LaCuO3(001) surface (P21/c), 12.5 Å slab by PBEsol+U+D3(BJ) (remark: doubtful: it includes the strain energy of another functional's geometry) -> surface formation energy 1.2 J/m^2
Au6Cu3Ga2(100) surface (P-1), 13.7 Å slab by HSE06 -> theoretical VBM–CBM gap 0.0 eV